First-principles data

- AlCa6Zn5 [Cmmm]: r²SCAN real part ε1 of the complex permittivity for 633 nm light -1.1, imaginary part of the relative permittivity at 633 nm 10
- MnO8Sr4Ti [Cmmm]: r2SCAN+U electron mass parallel to the a-axis 0.41 m_e, effective mass of electrons along the crystallographic c axis 0.41 m_e
- C4H16Ga2MnN4S4 [C2/c]: r2SCAN+rVV10 unsigned quadrupole coupling constant (QCC) of Ga 9.59 MHz, highest NQR transition frequency for Ga 5.45 MHz
- AgMg2S4Tl [I-42m]: r²SCAN shortest Mg–S bond length 2.45 Å, shortest Tl–S bond length 2.55 Å, shortest Ag–S bond length 2.56 Å
- Cd2Cl12Tl5 [C2/m]: r2SCAN+rVV10 shortest Tl–Cl bond length 2.57 Å, shortest Cd–Cl bond length 2.60 Å
- Au3CuMg2 [Cmmm]: r²SCAN Drude plasma energy ħΩ_p 7.55 eV, rms Fermi velocity ⟨v_F²⟩^(1/2) 11.5 ×10⁵ m/s, product of electrical resistivity ρ and carrier mean free path λ 10.4 ×10⁻¹⁶ Ω m², min. plasma freq. 7.45 eV, maximum plasma frequency 7.75 eV, ρ × λ (best axis) 9.87 ×10⁻¹⁶ Ω m²
- Ge2RuY [Immm]: r²SCAN CIELAB lightness 71, redness (a*) 3, CIELAB yellow-blue coordinate b* 1, chroma C* 3
- GaI7Te [Pc]: HSE computed minimum direct energy gap 2.56 eV, computed fundamental gap including spin–orbit effects 2.18 eV, computed min. direct gap (incl. SOC) 2.31 eV